formula  system  method  result
third intermediate in the aqueous cleavage of the Ta-O bond of TaO(OH)2-OTaO(OH)2 (a cluster model of Ta2O5) by two HF  3 further explicit waters, etchant at 1 mol/L, its parts already together, a path on which the metal first binds the new group; at this point: with the bond whole and a new group other than water on the metal  ωB97M-V/SMD//B3LYP-D4  Ta–O(leaving group) Wiberg bond index 0.89; partial charge on the central Ta from IAO population analysis 2.07 e; IAO charge on the leaving O -0.79 e
first transition state in the aqueous cleavage of the Ta-O bond of TaO(OH)2-OTaO(OH)2 (a cluster model of Ta2O5) by acetic acid  3 further explicit waters, etchant at 1 mol/L, a path on which the metal first binds the new group; at this point: Ta-O forms  ωB97M-V/SMD//B3LYP-D4  Ta–O(leaving group) Wiberg bond index 0.87; partial charge on the central Ta from IAO population analysis 1.97 e; IAO charge on the leaving O -0.81 e; Ta-O Wiberg bond order (forming bond) 0.04